DFT results

Calculations on RbTaP2O8 in C2/m (under uniaxial strain of +1.5% in the [001] direction) with r2SCAN meta-GGA yield an E_strain of 0.073 meV per atom and a uniaxial stress (tension positive) of 0.470 GPa. Calculations on chalcopyrite CuBSe2 in I-42d (-4.5% biaxial (001) strain at constant perpendicular cell length) with PET-MAD-S 1.6+D3(BJ) (machine-learned potential) yield an E_strain of 52.44 meV per atom and an average in-plane normal stress (+ tensile, − compressive) of -12.69 GPa.